β-tin silicon was studied in PBEsol, where its electronic DOS in a window of about ±0.2 eV centered on the Fermi energy equals 0.353 states/eV per atom, its mean Fermi speed equals 12.71 10⁵ m/s and its ΔE relative to the 2H diamond structure equals 178.6 meV/atom.